a learned potential, harmonic, on a structure that the potential relaxed and DFT didn't run on NaCa4(BO3)3 [Ama2] finished: lowest optical phonon at Γ (negative if imaginary) by a learned potential = 46 cm⁻¹, highest phonon at Γ without the LO shift by a learned potential = 1332 cm⁻¹, lowest phonon among the waves that double the cell (negative if imaginary) by a learned potential = -48 cm⁻¹, most imaginary phonon (negative, or 0 if there is none) by a learned potential = -48 cm⁻¹, top of the phonon spectrum by a learned potential = 1409 cm⁻¹
r²SCAN+rVV10 run on β-Li2ZrCl6 finished: static dielectric constant = 7.7
r²SCAN run on PdAu4 [I4/m] finished: magnetic moment = 0.00 μB per atom
HSE run on NdZnSbO [P4/nmm] finished: formation energy = -1.78 eV per atom
r²SCAN+rVV10 run on ReSnAs [C2/m] finished: volume = 18.0 Å³ per atom
r²SCAN, for the best-conducting or the mean polarisation run on Pt3Al5Si [Imm2] finished: energy of the lowest plasmon for the best-conducting or the mean polarisation = 2.84 eV
r²SCAN+D4 run on Te2O3F2 [P-1] finished: lowest optical vibration at Γ = 77 cm⁻¹, highest vibration at Γ, with the longitudinal shift = 798 cm⁻¹, least principal static permittivity = 7.58
r²SCAN+rVV10 run on PdBiPo [P2_13] finished: magnetic moment = 0.00 μB per atom
r²SCAN run on BeNH [P4/nmm] finished: computed band gap = 4.12 eV
GGA-PBEsol run on LiGe2N3 [Cmc2_1] finished: hole mass in the heaviest direction = 6.94 mₑ, density-of-states mass of the holes = 3.99 mₑ, holes' distance to the next band at their edge = 0.06 eV, holes' least distance to the next band, among the states near their edge = 0.00 eV
r²SCAN+rVV10 run on ordered NaIn0.5Al0.5S2 [I-4] finished: formation energy = -1.23 eV per atom
PET-MAD, anharmonic (SCPH), on a structure that the potential relaxed and DFT didn't run on GaAlSnSb2 [Pnma], temperature: 300 finished: lowest static frequency in the superlattice at 300 K by SCPH in a learned potential = 14 cm⁻¹, static frequency of the softest mode that doubles the cell at 300 K by SCPH in a learned potential = 14 cm⁻¹, anharmonicity σ, with zero-point motion, at 300 K by SCPH in a learned potential = 0.19, vibrational free energy at 300 K by SCPH in a learned potential = -33.7 meV per atom, temperature from which it is stable by SCPH in a learned potential = 0.0 K
r²SCAN with independent particles and HSE06's gap, at 589 nm run on Hg2Sb4O5Br4 [C2/c] finished: birefringence at 589 nm, if that lies below the direct gap = 0.371, refractive index at 589 nm, if that lies below the direct gap = 2.31
r²SCAN run on AcPd2Cd2 [I4/mmm] finished: volume = 22.9 Å³ per atom
DD-r²SCANH with spin-orbit coupling run on Sr2AlSbO6 [I4/m] finished: computed band gap = 5.80 eV
r²SCAN+rVV10 run on half-Heusler HfIrAs [F-43m] finished: formation energy = -0.98 eV per atom